PBE0-D3(BJ)/SMD//B3LYP-D4 with no outer waters predicts that the aqueous conversion of [In(C5H10NO2S)(H2O)4]²⁺ (pentagonal bipyramidal, singlet, ligand bound by 1 amine N, 1 carboxyl O and 1 thioether S) to [In(C5H11NO2S)(OH)(H2O)4]²⁺ (octahedral, singlet, ligand bound by 1 carboxyl O, protonated at amine N) (balanced by liquid water; ligand, in any protonation state: L-methioninate) (remark: not checked against measurements) has a standard Gibbs free energy change at 25 °C of 6.0 kJ mol⁻¹.